First-principles data

* trigonal Ta2C in P-3m1, Au_C defect: RPBE on r²SCAN geometries (remark: not checked against measurements) defect formation energy of dissolved Au, carbon chemical potential from diamond, Au from its bulk 7.92 eV
* hexagonal NbSi2 in P6222, Hf_Si defect: PBEsol on r²SCAN geometries (remark: not checked against measurements) Hf impurity formation energy, referenced to bulk Hf and bulk Si 1.87 eV
* ScAl in Pm-3m, Re on Sc's site: PBEsol on r²SCAN geometries (remark: not checked against measurements) Re impurity formation energy, referenced to bulk Re and bulk Sc 1.89 eV
* tetragonal RuO2 in P42/mnm, carbon trapped by the oxygen vacancy, C coordinated by 3 Ru, vacancy formation energy included, referenced to diamond and elemental O: r²SCAN (remark: not checked against measurements; run without spin, though r2SCAN would give the crystal moments) E_sol (no ZPE) 3.92 eV
* Ni2Al3 in P-3m1, W on Al's site, the lowest of the inequivalent sites: r²SCAN (remark: not checked against measurements) W impurity formation energy, referenced to bulk W and bulk Al 2.58 eV
* added Al atom in a-W36Si14N50, starting positions at the largest voids, after relaxation, mean over sites: RPBE on r²SCAN geometries (remark: not checked against measurements; a learned potential made the glass; the glass settled further at some sites; an estimate, as the glass settled further at some sites) solution energy relative to bulk Al -0.58 eV
* orthorhombic ZrSi2 in Cmcm, Be_Zr defect, chemical-potential range limited by precipitation of the pure elements or by vacancies forming spontaneously, without other compounds as competing phases: RPBE on r²SCAN geometries (remark: not checked against measurements) defect formation energy of dissolved Be, Zr-rich chemical potentials, bulk Be reference 3.80 eV, defect formation energy of dissolved Be, Si-rich chemical potentials, bulk Be reference 2.14 eV
* hexagonal AlTi2N in P63/mmc, Ge_i defect: optB86b-vdW on r²SCAN geometries (remark: not checked against measurements) solution energy of Ge relative to bulk Ge 1.71 eV
* tetragonal Al2Cu in I4/mcm, Nb_Cu defect, chemical-potential range limited by precipitation of the pure elements or by vacancies forming spontaneously, without other compounds as competing phases: PBEsol on r²SCAN geometries (remark: not checked against measurements) defect formation energy of dissolved Nb, Cu-rich chemical potentials, bulk Nb reference 1.85 eV, defect formation energy of dissolved Nb, Al-rich chemical potentials, bulk Nb reference 1.32 eV
* a-SiOₓ with x = 1.5 and one extra Ir atom, -1 charge state, Fermi level at the middle of the gap, averaged over supercells using the most stable site in each: r²SCAN+rVV10 on r²SCAN geometries (remark: not checked against measurements; the glass is a bond-switching model) solution energy relative to bulk Ir 1.23 eV, solution energy (atomic Ir reference) -6.35 eV
* one Rb interstitial in porous carbon-doped oxide (SiCOH) with a methyl-to-Si ratio of 2/3, +1 charge state, Fermi level at the middle of the gap, averaged over supercells using the most stable site in each: DD-PBE0 on r²SCAN geometries (remark: not checked against measurements; the glass is a bond-switching model) solution energy (atomic Rb reference) -3.29 eV
* In2O3 with an amorphous structure, one H2 molecule, lowest-energy site in one cell, centered 2.63 Å from the nearest atom of the pristine glass, shortest contact H–O 2.37 Å: r²SCAN+rVV10 (remark: not checked against measurements; a learned potential made the glass; for the intact gas, which may also react with the glass) ΔE_sol (free gas → dissolved state, negative if exothermic) -0.09 eV, ZPE correction to the solution energy 0.12 eV